transition-state theory on HSE06-D3(BJ)//r²SCAN+rVV10 with a ωB97M-V cluster correction run on H-Si(100) surface (2×1, 1 H on each dimer atom), etch step (*Si)2(*SiH)SnF + HF(g) → (*Si)(*SiH)SnF2 + *SiH (HF breaking the Sn-Si back bond; Sn in place of the reacting Si atom), 1.18 nm² slab model (remark: r2SCAN+rVV10 missed its lab check on barriers) finished: common logarithm of the rate in s⁻¹ per empty site for crossing the barrier from the gas at 1 Torr and 25 °C = -16.6, common logarithm of the rate in s⁻¹ per empty site for crossing the barrier from the gas at 1 Torr and 250 °C = -8.1, common logarithm of the rate in s⁻¹ per empty site for crossing the barrier from the gas at 1 Torr and 600 °C = -3.5, log₁₀ of the surface reaction rate constant k (s⁻¹) from the adsorbed state at 25 °C = -15.6, log₁₀ of the surface reaction rate constant k (s⁻¹) from the adsorbed state at 250 °C = -3.3, log₁₀ of the surface reaction rate constant k (s⁻¹) from the adsorbed state at 600 °C = 3.3
transition-state theory on HSE06-D3(BJ)//r²SCAN+rVV10 with a CCSD(T) cluster correction run on H-covered Si(110) surface, apart from the reacting sites, reaction SiH4(g) → SiH3* + H* (dissociative adsorption; SiH3 goes to the Ge atom and H to the Si atom) at two bonded surface atoms (bare Si and bare Ge), lateral cell area of 1.25 nm² (remark: r2SCAN+rVV10 missed its lab check on barriers) finished: lg(r/s⁻¹) per free surface site, gas → TS, 1 Torr, 400 °C = 0.2, lg(r/s⁻¹) per free surface site, gas → TS, 1 Torr, 600 °C = 0.8, lg(r/s⁻¹) per free surface site, gas → TS, 1 Torr, 800 °C = 1.2, lg(r/s⁻¹) per free surface site, gas → TS, 1 Torr, 1000 °C = 1.5, log10 k (s⁻¹) for barrier crossing from the adsorbed state, 400 °C = 7.7, log10 k (s⁻¹) for barrier crossing from the adsorbed state, 600 °C = 8.6
transition-state theory on HSE06-D3(BJ)//r²SCAN+rVV10 run on bare anatase TiO2(101), ligand transfer O* + SO2Cl2 → O-SO2Cl* + Cl*, which hands Cl to a top Ti atom (originally bonded to 5 O), 1.55 nm² cell (remark: not checked against measurements) finished: log10 of the pseudo-first-order rate constant in s⁻¹ per free site, from the gas at 1 Torr and 150 °C = -5.0, log10 of the pseudo-first-order rate constant in s⁻¹ per free site, from the gas at 1 Torr and 250 °C = -4.0, log10 of the pseudo-first-order rate constant in s⁻¹ per free site, from the gas at 1 Torr and 350 °C = -3.3, log10 k (k in s⁻¹) at 150 °C, starting from the adsorbed state = -2.0, log10 k (k in s⁻¹) at 250 °C, starting from the adsorbed state = 0.6, log10 k (k in s⁻¹) at 350 °C, starting from the adsorbed state = 2.4
transition-state theory on rev-vdW-DF2//r²SCAN+rVV10 run on NH2-covered α-cristobalite SiO2(101) (4.9 groups per 100 Å²), reaction N-H* + Si2Cl6 → N-Si(SiCl3)Cl2* + HCl (first ligand exchange; SiCl3 = trichlorosilyl), lateral cell area of 1.63 nm² (remark: r2SCAN+rVV10 missed its lab check on barriers; a higher saddle may lie on the way; the products lie above the transition state; the surface is metastable, as it has a lower form) finished: lg(r/s⁻¹) per free surface site, gas → TS, 1 Torr, 200 °C = 3.4, lg(r/s⁻¹) per free surface site, gas → TS, 1 Torr, 300 °C = 2.6, lg(r/s⁻¹) per free surface site, gas → TS, 1 Torr, 400 °C = 2.0, log10 k (s⁻¹) for barrier crossing from the adsorbed state, 100 °C = 9.2, log10 k (s⁻¹) for barrier crossing from the adsorbed state, 200 °C = 10.0, log10 k (s⁻¹) for barrier crossing from the adsorbed state, 300 °C = 10.5
transition-state theory on HSE06-D3(BJ)//r²SCAN+rVV10 with a ωB97M-V cluster correction run on otherwise chlorine-terminated Ge(001) 2x1 surface, reaction Si3H8(g) → Si2H5* + SiH3* (dissociative adsorption) at the two atoms of one dimer (bare Ge and bare Ge), lateral cell area of 2.56 nm² (remark: r2SCAN+rVV10 missed its lab check on barriers; one fragment hasn't reached its own site) finished: lg(r/s⁻¹) per free surface site, gas → TS, 1 Torr, 300 °C = 4.7, lg(r/s⁻¹) per free surface site, gas → TS, 1 Torr, 400 °C = 3.9, lg(r/s⁻¹) per free surface site, gas → TS, 1 Torr, 500 °C = 3.3, log10 k (s⁻¹) for barrier crossing from the adsorbed state, 300 °C = 8.8, log10 k (s⁻¹) for barrier crossing from the adsorbed state, 400 °C = 9.2, log10 k (s⁻¹) for barrier crossing from the adsorbed state, 500 °C = 9.5
transition-state theory on r²SCAN+rVV10 run on β-phase Si3N4(0001) with mixed surface termination, 6.0 NH2 plus 6.0 NH per nm², etch step (*N)2SiF2 + H2O(g) → (*N)SiF2(OH) + *NH (H2O breaking the Si-N back bond; once the site has reacted with 1 HF; the site also has a dative bond to *NH2), A = 1.50 nm² per surface cell (remark: this method missed its lab check on barriers; a higher saddle may lie on the way) finished: log10 of the pseudo-first-order rate constant in s⁻¹ per free site, from the gas at 1 Torr and 25 °C = -5.2, log10 of the pseudo-first-order rate constant in s⁻¹ per free site, from the gas at 1 Torr and 250 °C = -2.4, log10 of the pseudo-first-order rate constant in s⁻¹ per free site, from the gas at 1 Torr and 600 °C = -0.8, log10 k (k in s⁻¹) at 25 °C, starting from the adsorbed state = -4.0, log10 k (k in s⁻¹) at 250 °C, starting from the adsorbed state = 2.8, log10 k (k in s⁻¹) at 600 °C, starting from the adsorbed state = 6.3
transition-state theory on rev-vdW-DF2//r²SCAN+rVV10 run on clean 2×1-reconstructed Si(001) surface with one Sb impurity just beneath the reaction site, reaction PH3(g) → PH2* + H* (dissociative adsorption) at the two atoms of one dimer (bare Si and bare Si), lateral cell area of 2.36 nm² (remark: r2SCAN+rVV10 missed its lab check on barriers) finished: lg(r/s⁻¹) per free surface site, gas → TS, 1 Torr, 400 °C = 4.3, lg(r/s⁻¹) per free surface site, gas → TS, 1 Torr, 600 °C = 3.8, lg(r/s⁻¹) per free surface site, gas → TS, 1 Torr, 800 °C = 3.6, lg(r/s⁻¹) per free surface site, gas → TS, 1 Torr, 1000 °C = 3.5, log10 k (s⁻¹) for barrier crossing from the adsorbed state, 400 °C = 7.5, log10 k (s⁻¹) for barrier crossing from the adsorbed state, 600 °C = 8.7